Computed values

Formula; Space group; System; Theory; Remark; Result; observed
Fe-Co-Pt-Ni compound Fe11Co2Pt2Ni; Pmm2, #25; -; DFT-PBEsol; -; "DOS within ~0.4 eV of EF 0.900 states/eV per atom; spin polarization near the Fermi level -51.61 %; largest local magnetic moment (spin contribution) 2.786 μ_B"; -
NiB (nickel boride); Cmcm, #63; Br_B center, 1 in every 12 substituted; DFT (r2SCAN); -; substitution energy 6.79 eV; -
Ag3Au5Sn8; C2/m; -; SevenNet-l3i5 (machine-learned potential); -; bulk modulus B 65 GPa; -
Al6P5As; C2, #5; -; r2SCAN+D3(BJ)-ATM; -; effective mass of electrons 0.31 m0; -
TiMo3Se7Te; P1, #1; -; DFT (r2SCAN); -; DOS within ~0.4 eV of EF 0.374 states/eV per atom; -
rhombohedral Bi2Se3; R-3m; C substituting for Se (3-fold site), 8.33% C; HSE06+D3(BJ); doubtful: the moment doesn't fit the electron count, so bands are partly filled on this k-mesh; "theoretical largest spacing between adjacent energy levels near the Fermi level 0.495 eV; theoretical E_LUMO − E_HOMO 0.000 eV; cell spin magnetic moment 0.750 μ_B; largest local magnetic moment (spin contribution) 0.418 μ_B"; undoped Bi2Se3 (tetradymite, R-3m): band gap 0.27 eV (298 K)
CaZn2AlSi; I-4m2; (100) surface, 4.0 Å film; DFT-PBEsol; doubtful; DOS within ~0.2 eV of EF 0.672 states/eV per atom; -
Ti-Rh-Zn compound Ti2Rh9Zn; P4/mmm, #123; Ti_Zn (q = 0) center, relative to the pure elements, supercell of 48 atoms; DFT (r2SCAN); -; formation enthalpy -2.18 eV; -